Simulation summary

compound & symmetry & case & method & surface energy [J/m2] \\
\hline
zinc tin telluride Zn26SnTe27 & No. 8 & (11-1)-oriented surface & r²SCAN+rVV10 & 0.45 \\
barium platinum arsenide BaPtAs2 & No. 63 & (001)-oriented surface & r2SCAN meta-GGA & 0.63 \\
ZnBeScAlO5 & Pc & (010) surface & r2SCAN meta-GGA & 1.25 \\
NaLa2SbO6 & No. 14 & (11-3)-oriented surface & r²SCAN+U & 1.13 \\